CaBi2ZrO6 (R3, No. 146), hole transport; HSE06 with spin–orbit coupling (remark: The holes are so heavy that they may hop rather than move in bands, which the calculation assumes); peak thermoelectric power factor per relaxation time at 300 K: 10 ×10¹⁰ W/(m K² s); peak thermoelectric power factor per relaxation time at 600 K: 9.6 ×10¹⁰ W/(m K² s); peak thermoelectric power factor per relaxation time at 900 K: 9.9 ×10¹⁰ W/(m K² s)
Sb8Se9S3 (P-1, No. 2), hole transport; hybrid DFT (HSE06); peak thermoelectric power factor per relaxation time at 300 K: 10 ×10¹⁰ W/(m K² s); peak thermoelectric power factor per relaxation time at 600 K: 18 ×10¹⁰ W/(m K² s); peak thermoelectric power factor per relaxation time at 900 K: 22 ×10¹⁰ W/(m K² s)